Q: What does r²SCAN+rVV10 give for a monoclinic SrAgBiSe3(100) slab [P21/m] (outermost layer Ag, subsurface Se, from the bulk band edges)?
A: The IP is 5.13 eV.

Task: estimate the r²SCAN result for a monoclinic Sr3La4O9(201) slab [Cc] (outermost layer La, subsurface 2 O and LaO, from the bulk band edges).
Answer: electron affinity (EA) -0.40 eV

Task: estimate the r²SCAN result for the (001) surface of SnP4O12 [Pbcn] (ending in O (out of 3 O) over O, O, half a plane of P, P, O, 2 O (out of 3 O) and Sn).
Answer: energy of filled surface states above the top of the valence band 2.14 eV and half the trace of the surface stress tensor (tensile positive) 0.3 N/m

Task: estimate the r²SCAN result for a trigonal Cs2TcF6(10-10) slab [P-3m1] (outermost layer Cs, subsurface F).
Answer: surface formation energy 0.21 J m-2

Task: estimate the DD-RSH-CAM result for the V_In defect in orthorhombic CuInZrSe3 [Cmcm].
Answer: transition level ε(0/-) measured from the VBM 0.00 eV and transition level ε(0/-) measured down from the CBM 0.70 eV

Q: What does r²SCAN with HSE06 band edges give for the Al_Si defect in triclinic Ba3Si2B6O16 [P-1] (remark: further charges may be stable)?
A: The no. of unpaired electrons for defect charge 0 is 1 and the no. of unpaired electrons for defect charge -1 is 0.00.

Q: What does HSE give for a zircon erbium orthovanadate(100) slab (outermost layer O, subsurface ErVO2, from the bulk band edges) (remark: 4f levels left out)?
A: The electron affinity (EA) is 4.29 eV.

Task: estimate the r²SCAN+rVV10 result for trigonal NiTe2 (nickel ditelluride) [P-3m1].
Answer: monolayer strain on release from the crystal -3.1 %, interlayer d-spacing of the bulk 5.29 Å and d_min (interlayer, atom to atom) 3.49 Å

Q: What does r²SCAN give for the (01-12) surface of Zr2Ru3Sb2 [R3m] (ending in half a plane of Ru over 2 Zr and, on the other side, ending in half a plane of Ru over 2 Sb)?
A: The mean specific surface energy is 1.98 J m-2 and the mean direction-averaged surface stress (tensile positive) is 1.8 N/m.

Q: What does CCSD(T) embedded in RPA+ give for migration of the silver interstitial in Y2O3 (yttrium(III) oxide) (bixbyite, charge state +1) (remark: this method missed its lab check)?
A: The energy barrier for migration in three dimensions is 0.53 eV.

Q: What does r²SCAN+rVV10 give for a monoclinic ordered Cd0.5Zn0.5Te0.25Se0.75(11-1) slab [C2] (outermost layer Se, subsurface CdZn and, on the other side, outermost layer ZnSe, subsurface CdSe)?
A: The mean specific surface energy is 0.47 J m-2 and the mean direction-averaged surface stress (tensile positive) is 0.3 N/m.

Q: What does r²SCAN+rVV10 give for the (110) surface of orthorhombic Ag2ZnI4 (silver tetraiodozincate) [Pmn21] (outermost layer I, subsurface AgI, from the bulk band edges)?
A: The IP is 6.13 eV.

Task: estimate the r²SCAN result for a tetragonal CaGa2Al2(001) slab [I4/mmm] (outermost layer half a plane of Ca, subsurface Ga).
Answer: WF 3.32 eV

Q: What does r²SCAN+rVV10 with HSE06 band edges give for the Y_Cd defect in tetragonal AgCd2InSe4 [I-42m] (in the growth limit that most favours this defect)?
A: The defect formation energy E^f for a mid-gap Fermi level is 0.88 eV.

Q: What does HSE give for the (101) surface of BiS2 [P21] (ending in S over Bi, from the bulk band edges)?
A: The electron affinity (EA) is 4.11 eV.

Q: What does r²SCAN give for the (10-11) surface of ZnGeAsP [R3m] (ending in Zn over P)?
A: The WF is 4.65 eV.